DFT results

r2SCAN meta-GGA run on C₁₄H₁₈Br₂At₂N₂ in P1̄, -1.5% uniaxial strain along [100] finished: maximum distance from N to its first-shell neighbors = 1.352 Å